{"compound": "TaO2", "space_group": "I41/a, #88", "system": "[110], [001] shear strain component = +3%", "method": "r²SCAN", "m_e* [m_e]": 1.37}
{"compound": "ScBiO4", "space_group": "Cmmm, #65", "system": "at 4 GPa", "method": "HSE", "m_e* [m_e]": 0.29}
{"compound": "C7H6ClNO2", "space_group": "P-1, #2", "system": "at 1.5 GPa", "method": "LDA", "remark": "doubtful", "m_e* [m_e]": 4.44}
{"compound": "ZnIn2S2TeSe", "space_group": "P1, #1", "method": "GGA-PBEsol", "m_e* [m_e]": 0.13}